Computed values

the K-Cd-Bi compound KCdBi (space group P4/nmm) was studied in r2SCAN+rVV10, where its net magnetic moment equals 0.00 μB/atom.
Within r2SCAN+U, MnTi$_{6}$WO$_{16}$ (manganese titanium tungsten oxide) (space group Pmmm) is found to have a net magnetic moment of 0.00 μB/atom.
Within DFT-r2SCAN, Li$_{2}$BeH$_{4}$ (lithium beryllium hydride) (space group P2$_{1}$/c) is found to have a formation energy of -0.36 eV/atom.
Within DFT-PBE, Cs$_{3}$KTe (cesium potassium telluride) (space group Pm$\bar{3}$m) is found to have a formation energy of -0.54 eV/atom.
Within DFT-r2SCAN, KNi$_{2}$Te$_{3}$ (potassium nickel telluride) (space group P$\bar{3}$m1) is found to have a density of 5.27 g/cm³, an energy above competing phases of 29 meV/atom and a cohesive energy of 3.27 eV/atom.
LiSr4B3N6 (space group Im-3m) was studied in DFT-r2SCAN, where its density equals 3.81 g/cm³, its energy above competing phases equals -39 meV/atom and its cohesive energy equals 5.28 eV/atom. In the lab, it shows a density of 3.797 g/cm³ (cubic, X-ray density).
UTiO4 (space group P2/c) was studied in DFT-r2SCAN, where its volume equals 12.1 Å³/atom.
MnCuAu (space group Pnma) was studied in DFT-r2SCAN, where its volume equals 14.7 Å³/atom.
Within DFT-r2SCAN, Ti2Ni9Ge (space group R-3m) is found to have a net magnetic moment of 0.00 μB/atom.
Within DFT-r2SCAN, LiGd$_{2}$N$_{2}$ (lithium gadolinium nitride) (space group P4/nmm) is found to have a density of 7.09 g/cm³, an energy above competing phases of 26 meV/atom, a cohesive energy of 5.24 eV/atom and a states at Fermi level of 0.08 per eV per atom.
Within DFT-HSE06, TlVCl$_{3}$ (thallium vanadium chloride) (space group Pm$\bar{3}$m) is found to have a formation energy of -1.53 eV/atom.
Within DFT-HSE06, LiMnRuBr$_{6}$ (lithium manganese ruthenium bromide) (space group P312) is found to have a band gap by HSE06 of 1.66 eV.
Within DFT-r2SCAN, As2 Os3 P4 (space group Pmn2$_{1}$) is found to have a shear modulus of 157 GPa and a Young's modulus of 375 GPa.
C1 La2 O5 (space group Imm2) was studied in DFT-r2SCAN, where its formation energy equals -2.87 eV/atom.
Within r2SCAN+U, Rb2NaNiF6 (space group Fm-3m) is found to have a formation energy of -2.66 eV/atom.
Within r2SCAN+U+rVV10, Sr$_{2}$Mn$_{2}$O$_{5}$ (strontium manganese oxide) (space group Pbam) is found to have a calculated band gap of 1.98 eV.